Calculated properties

RPA@r²SCAN run on Br1 Ca4 Cl1 H6 (space group C2/m, no. 12) finished: formation energy referenced to the P-3m1 phases of Ca2H3Br and Ca2H3Cl = -2.917 meV per atom